Formula & Symmetry & Functional & ΔH$_f$ [eV per atom] \\
\hline
Sc$_2$InN$_3$ & P$\bar{3}$m1 & DFT (PBE) & -1.20 \\
HfZr2CN2 & P3m1 & PET-OMAD-S (machine-learned potential) & -1.68 \\
half-Heusler MgAuSn & - & PET-OMAD-S (machine-learned potential) & -0.47 \\
TaWTiRu & F-43m & MACE-MPA-0 (machine-learned potential) & -0.12 \\